Computed values

alpha-quartz germanium oxide, V(Ge)–F(O) center / HSE (remark: F_O–v_Ge(-3) may not be converged; F_O–v_Ge can rearrange into a lower defect) / defect magnetic moment μ in the q = -3 state: 0 μB